Calculations on ordered BiSbS1.5Se1.5 [R3m] (uniaxially strained by +1.5% along [1-100], zero transverse strain) with r2SCAN+D3(BJ) yield an electron effective mass of 0.21 electron masses.

With GGA-PBE, we obtain for Pb2STe [C2/m] an electron effective mass of 0.39 electron masses.